Mn3S4 (space group P-1, no. 2) was studied in DFT (r2SCAN), where its effective mass mn* for electrons 19° away from [101] equals 0.25 m_0, its effective mass mn* for electrons 6° away from [1−10] equals 1.2 m_0 and its effective mass mn* for electrons 30° away from [11−1] equals 4.0 m_0.
Within DFT (r2SCAN), Zr6RhGa (space group R-3, no. 148) is found to have a Zr 4d electron count per atom (filled states) of 3.1, a band center ε_4d − EF of occupied Zr states of -1.51 eV, a Rh 4d electron count per atom (filled states) of 8.2, a band center ε_4d − EF of occupied Rh states of -2.74 eV, a Ga 4s electron count per atom (filled states) of 1.2 and a band center ε_4s − EF of occupied Ga states of -6.70 eV.
Within DFT (r2SCAN), Rh2ZnSn4 (space group R-3m) is found to have a formation energy of -0.3 eV per atom.
MnInF5 (space group Immm, no. 71) was studied in r2SCAN+U, where its modulus of the indium nuclear quadrupole coupling e²Qq/h equals 35.1 MHz and its frequency of the uppermost In NQR line equals 5.54 MHz.
Ag3(AsF6)I2 (space group C2/m) was studied in hybrid DFT (HSE06), where its theoretical minimum direct band gap equals 2.82 eV, its theoretical E_gap with SO coupling equals 2.80 eV and its theoretical spin-orbit-corrected direct band-gap energy equals 2.80 eV.
Within DFT (r2SCAN), Ag2Ga5 (space group R-3m, no. 166) is found to have an absorption cross section per unit volume of a small sphere in water from 400 to 700 nm of 4.6 μm²/μm³ and an absorption cross section per unit volume of a small sphere in water from 700 to 1350 nm of 1.1 μm²/μm³.
Within r2SCAN+rVV10, C15H17IO3 (space group P-1, no. 2) is found to have an I 5p electron count per atom (filled states) of 4.2 and a centre of gravity of the occupied I 5p states with respect to the top of the valence band of -3.39 eV.
Within r2SCAN+U, NaFe(SO4)F·2H2O (space group P21/m, no. 11) is found to have a K0 of 45 GPa.
CaAl2Si2 (space group P63/mmc) was studied in DFT (r2SCAN), where its spectral width of the indefinite-permittivity range equals 0.00 eV and its average interband ε₂ between 800 and 2500 nm equals 3.1.
Within DFT (r2SCAN), Zr4Ni2N (space group Fd-3m, no. 227) is found to have a reflectivity (450 nm) of 50 %, a reflectivity (550 nm) of 46 %, a reflectivity (633 nm) of 48 % and a reflectivity (650 nm) of 48 %.
Ba2AlSiP (space group P21/m, no. 11) was studied in r2SCAN+rVV10, where its formation energy equals -0.8 eV per atom.
ordered Mg1.5Zn0.5Au (space group P4/mmm, no. 123) was studied in DFT (r2SCAN), where its Vzz(Zn) equals 0.29 ×10²¹ V/m², its asymmetry parameter of the electric field gradient at Zn equals 0.00, its modulus of the zinc nuclear quadrupole coupling e²Qq/h equals 0.844 MHz and its frequency of the uppermost Zn NQR line equals 0.253 MHz.